{"formula": "Co2HfSi2", "sg": "I4/mmm", "xc": "HSE06 hybrid DFT", "density of states N(E) averaged over approximately EF ± 0.4 eV [states/eV per atom]": 0.286}
{"formula": "CoHfNi4", "sg": "F-43m", "case": "Cu_Ni, 1 out of 16", "xc": "r2SCAN meta-GGA", "density of states N(E) averaged over approximately EF ± 0.4 eV [states/eV per atom]": 0.749, "spin polarization around the Fermi energy [%]": -36.83, "cell spin magnetic moment [μB]": 9.638, "maximum local spin moment [μB]": 1.826}
{"formula": "Ag4Ba2GaZn3", "sg": "P-4m2", "case": "V_Ag^{0} (site 1 of 3), 30-atom supercell", "xc": "HSE12s", "density of states N(E) averaged over approximately EF ± 0.4 eV [states/eV per atom]": 0.482}
{"formula": "Mg3Au4Sn", "sg": "Im-3m", "xc": "TM", "density of states N(E) averaged over approximately EF ± 0.4 eV [states/eV per atom]": 0.285}
{"formula": "Hf4NbS10", "sg": "C2/m", "case": "P substituting for S (site 3 of 5), 1 in 30", "xc": "r2SCAN+D3(BJ)", "remark": "doubtful: the cells may differ in a second way, such as a distortion that only some of them made, so their differences needn't come from the stated change", "density of states N(E) averaged over approximately EF ± 0.4 eV [states/eV per atom]": 0.123}
{"formula": "Ga6Sr", "sg": "P4/mmm", "xc": "DFT (PBEsol)", "density of states N(E) averaged over approximately EF ± 0.4 eV [states/eV per atom]": 0.298}
{"formula": "BSe2Ta2", "case": "free-standing 2D crystal", "xc": "HSE06 hybrid DFT", "density of states N(E) averaged over approximately EF ± 0.4 eV [states/eV per atom]": 0.265}
{"formula": "Pd2V3", "sg": "I4/mmm", "case": "v_V^{0} (13-fold site), 25-atom supercell", "xc": "r2SCAN meta-GGA", "density of states N(E) averaged over approximately EF ± 0.4 eV [states/eV per atom]": 0.911}
{"formula": "GeMo3Nb3Sn", "sg": "R3", "xc": "HSE12", "density of states N(E) averaged over approximately EF ± 0.4 eV [states/eV per atom]": 0.291}
{"formula": "Mg2Co3Ga", "sg": "R-3m", "case": "neutral Co vacancy, 24-atom cell", "xc": "TM", "density of states N(E) averaged over approximately EF ± 0.4 eV [states/eV per atom]": 0.615, "spin polarization around the Fermi energy [%]": -37.95, "cell spin magnetic moment [μB]": 14.65, "maximum local spin moment [μB]": 1.530}
{"formula": "Ag3Al4Ba2Ga", "sg": "P-4m2", "xc": "rev-vdW-DF2", "density of states N(E) averaged over approximately EF ± 0.4 eV [states/eV per atom]": 0.568}
{"formula": "Hf3S5Se6TeTi3", "sg": "P31m", "case": "close dopant pair", "xc": "rVV10", "density of states N(E) averaged over approximately EF ± 0.4 eV [states/eV per atom]": 0.382, "E_int of the pair (< 0 for attraction) [eV]": -0.052}